Calculated properties

crystal	symmetry	system	method	remark	electron effective mass [m_e]
monoclinic ZnN6	C2, #5	-3% equibiaxial strain in (001), other strain components zero	DFT-PBEsol	doubtful	0.96
SnMg2S3	P3m1	-	DFT-r2SCAN	-	0.71
hexagonal ZrMgTe2	P6_3/mmc, #194	pressure: 1 GPa	TM	doubtful: the gap is so narrow that the bands may be inverted	0.60
hexagonal In2CN2O2	P6_3/mmc, #194	-	DFT (LDA)	-	0.42
triclinic C6H12N4O8Ge	P-1, #2	-	MS1	doubtful	9.14
rhombohedral C3H12AlN	R3m, #160	pressure: 1 GPa	rVV10	doubtful: two programs disagree under rVV10	1.73
tetragonal GaHg2NaS4	I-42m, #121	-	DFT-HSE06	-	0.16
trigonal AlPSiS	P3m1, #156	-	rev-vdW-DF2	-	0.50
monoclinic C3H5AuFN	P2_1/m, #11	-	PBEsol+D3(BJ)	-	1.96
trigonal InAl5P2As4	P3m1, #156	under uniaxial strain of +1% in the [1-100] direction	TM	-	0.33
monoclinic C10H24P2O4	C2/m, #12	-	rVV10	-	1.99
Be2BO3H	R-3c	-3% biaxial strain in the (0001) plane	DFT-PBEsol	-	1.35
tetragonal Sn2PbSrO6	P4/nbm, #125	-	LMBJ	-	0.46
rhombohedral SnCdNa2Cl6	R3, #146	-	WC	-	0.78
tetragonal AlAgS2	P4_2/m, #84	-	r2SCAN+D3(BJ)	-	1.91
trigonal Ga2TeSe	P-3m1, #164	-	vdW-DF-cx	-	0.08
monoclinic Ca4H6BrCl	C2/m, #12	under uniaxial strain of -1.5% in the [010] direction	DFT-PBEsol	doubtful	0.57
tetragonal ZrHf3O8	I-42m, #121	biaxial ε∥ = -2%, (001) plane	LAK	doubtful	1.15
rhombohedral SnSiO3	R3m, #160	-	DFT-r2SCAN	-	0.32
cubic HgBe3S4	P-43m, #215	-	PBEsol+D3(BJ)	-	0.21
monoclinic GaAl3Os2	C2, #5	-	WC	-	0.54
tetragonal Ca2RbCsP2	P4mm, #99	-	DFT-HSE06	-	0.27
tetragonal GaCdZnLiSe4	I-4, #82	+2.25% equibiaxial strain in (110), other strain components zero	DFT-r2SCAN	-	0.17
orthorhombic C2H4Se2	Pna2_1, #33	-	PBEsol+D3(BJ)	-	2.04
triclinic ScYLi2Te4	P-1, #2	-	DFT-r2SCAN	-	0.37
rhombohedral Rb3SbF6	R3, #146	-	DFT-PBEsol	-	2.03
monoclinic InLuCl2Br4	C2, #5	-	r2SCAN+D3(BJ)	-	0.81
monoclinic AlGa2P3	Cm, #8	pressure: 1 GPa	DFT-r2SCAN	doubtful	0.29
Bi2PS2	C2/m	-	DFT-r2SCAN	doubtful	0.26
Zn4HgS4Te	Cm	-	DFT-PBEsol	-	0.10
tetragonal MgAg2Sr2O2Se2	I4/mmm, #139	-	DFT-PBEsol	-	0.17
orthorhombic TaSc2N3O	Immm, #71	-	HISS	-	0.27